Relaxed structures from a DFT study of a free-standing 1.47 nm thick (0001) film of Ta2N (P-3m1); 9 atomic layers, both faces Ta-terminated and cut 1.26 Å above the next N layer

They can include metastable forms, forms that only their symmetry keeps from distorting, and reference structures, such as a clean host or a free molecule. Many lattices were held, and may come from another functional.

A film (3 N and 6 Ta atoms), relaxed in PBEsol:
9
Lattice="3.0754 0 0 1.5377 2.6633 0 0 0 27.3" pbc="T T F"
Ta 3.075 1.776 7.646
N 0 0 8.833
Ta 1.538 0.888 10.04
Ta 3.075 1.776 12.421
N 0 0 13.65
Ta 1.538 0.888 14.879
Ta 3.075 1.776 17.26
N 0 0 18.467
Ta 1.538 0.888 19.654

A film (3 N and 6 Ta atoms), relaxed in r2SCAN:
9
Lattice="3.0754 0 0 1.5377 2.6633 0 0 0 27.3" pbc="T T F"
Ta 3.075 1.776 7.536
N 0 0 8.77
Ta 1.538 0.888 10
Ta 3.075 1.776 12.362
N 0 0 13.65
Ta 1.538 0.888 14.938
Ta 3.075 1.776 17.3
N 0 0 18.53
Ta 1.538 0.888 19.764
